Compound & System & Theory & Remark & Result \\
\hline
clean (110)-oriented palladium surface & recoil ejection of Pd from the surface, kick along the outward normal to the Pd atom, which has 7 Pd-Pd bonds to the surface and is outermost, 0.86 nm² cell at 0 K & PBEsol on r²SCAN geometries & the same calculation in r2SCAN missed its lab check on differences between elements' cohesive energies & frozen-atom removal energy (to take neutral Pd far away with every atom frozen) 4.92 eV \\
HCO(ad) on a Ru(0001) slab preloaded with 1.9 C5H4Et groups per nm² & lateral cell area: 1.59 nm² & RPBE//rev-vdW-DF2 & the same calculation in rev-vdW-DF2 missed its lab check on clean surfaces; an adsorbed state may be short-lived & formation energy (against CH4(g), H2O(g) and H2(g)) 2.35 eV \\
amorphous SiO$_{2}$ surface bearing 4.1 OH groups per nm² & reaction AlMe3 → AlC2H6* + CH3* (AlMe3 = trimethylaluminium), slab cell with a surface area of 1.45 nm² & HSE06-D3(BJ)//r²SCAN+rVV10 & not checked against measurements; one patch of a glass that a learned potential made; the slab has a lower form & reaction energy (from the separated reactants to the adsorbed products) -2.66 eV \\
an isolated pair of neutral C and W atoms & lowest electronic state found, relative to the separate atoms & scalar-relativistic r²SCAN & not checked against measurements; lacks spin-orbit coupling, which matters here & interaction energy (1.4 Å apart) -1.504 eV; interaction energy (1.5 Å apart) -3.729 eV \\
gas-phase dissociative ionization e⁻ + SnMe3Et → SnMe3 + C2H5⁺ + 2 e⁻ & - & ωB97M-V//ωB97X-D3(BJ) & not checked against measurements & thermochemical threshold energy at 0 K 10.79 eV \\
3-hexyne adsorbed on amorphous Al2O3 with 7.2 OH per nm² & molecularly adsorbed at 0.45 per nm² & r²SCAN+rVV10 & not checked against measurements; one small patch, and a learned potential made the glass; the surface is metastable, as it has a lower form; a bond of the surface opens & adsorption energy (negative if bound) -0.87 eV \\
Y-substituted wurtzite AlN (16.7% cation-site substitution) & (0001) epitaxial film, +1% biaxial strain, alloy modeled by one Al$_{40}$Y$_{8}$N$_{48}$ SQS & r²SCAN+rVV10 & not checked against measurements & static permittivity perpendicular to c (at fixed strain) 9.30; static permittivity along c (at fixed strain) 11.65 \\
ionizing collision of an electron with a free IrO$_{2}$I molecule producing IrOI + O⁺ + 2e & - & CCSD(T)//ωB97X-D3(BJ) & not checked against measurements; some of this molecule's thresholds have a large triples correction; includes a large, rough spin-orbit shift; a ground state's spin is unsure & thermochemical threshold energy at 0 K 18.81 eV \\